CsDyCdTe3 (Cmcm): calculated and measured properties

Density: calculated: r2SCAN+rVV10 5.95 g/cm³; HSEsol 5.98 g/cm³ | measured: 5.956 g/cm³ (orthorhombic, calculated from X-ray cell)